First-principles data

HSE06 on r2SCAN geometries gives an O atom (bonded to 1 In, 1 Ga and 1 Zn; 3.90 Å from the defect) at an O vacancy holding one H (charge +1; as H on metal; the missing O was bonded to 3 In; nearest metals In at 2.0 Å, In at 2.1 Å, In at 2.3 Å, Zn at 3.1 Å and In at 3.1 Å) in amorphous form of InGaZnO4 (remark: such values missed their lab check; a learned potential made the glass) a quadrupole coupling C_Q of ¹⁷O of 4.51 MHz.